Simulation summary

* complex of added H and an N dangling bond (back bonds to two Ga and one Al) in the vicinity of the Al₂O₃–Al₀.₂₅Ga₀.₇₅N(0001) interface, 1.3 Å from the Al₂O₃/N-face Al₀.₂₅Ga₀.₇₅N(0001̄) interface (interface 2), on the Al₀.₂₅Ga₀.₇₅N side: HSE (remark: one site in one model; shallow levels aren't counted; a lower structure may be missing) stable charge state q for E_F anywhere in the Al₀.₂₅Ga₀.₇₅N band gap 0.00 e